When a nearest-neighbor Na_Mg–Na_Mg pair in B1 MgO (charge 0, spin 1, about D2h symmetry, nucleus: Na with 6 O at 2.20 to 2.30 Å, part of the defect, 2.3 Å from the atom with the most spin, mean of 2 alike) is calculated with HSE06 hybrid DFT (remark: HSE06, which gave the structure, may spread the hole too far), the ²³Na quadrupolar coupling constant C_Q is -3.74 MHz, the asymmetry of the EFG tensor is 0.78, the Voronoi spin population of the atom is 0.009 electrons, the s-orbital spin population in the atom's PAW sphere is -0.002 electrons and the p-projected spin magnetization within the atom's PAW sphere is 0.002 electrons.
When a nearest-neighbor Ag_Zn–Na_Zn pair in wurtzite ZnO (charge -1, spin 1/2, about Cs symmetry, nucleus: Na with 4 O at 2.17 to 2.25 Å, part of the defect, 2.96 Å from the atom with the most spin) is calculated with PBEsol on HSE06 geometries (remark: sensitive to the k-mesh), the ²³Na quadrupolar coupling constant C_Q is 1.37 MHz and the Voronoi spin population of the atom is 0.004 electrons.
When B on Si's site next to interstitial Na in alpha-quartz SiO2 (space group P3221) (charge -1, spin 1/2, about C1 symmetry, nucleus: Na with 6 O at 2.14 to 2.49 Å, part of the defect, 3.02 Å from the atom with the most spin) is calculated with DD-PBE0 on HSE06 geometries (remark: this charge is never the stable one), the ²³Na quadrupolar coupling constant C_Q is -5.43 MHz and the Voronoi spin population of the atom is 0.003 electrons.
When a nearest-neighbor Na_Sr–Na_Sr pair in tetragonal SrTiO3 (charge -1, spin 1/2, about C1 symmetry, nucleus: Na with 8 O at 2.54 to 2.85 Å, part of the defect, 2.83 Å from the atom with the most spin) is calculated with HSE06 hybrid DFT (remark: this charge is never the stable one; some of the distortion may be the host's own), the ²³Na quadrupolar coupling constant C_Q is 0.83 MHz, the asymmetry of the EFG tensor is 0.06 and the Voronoi spin population of the atom is 0.000 electrons.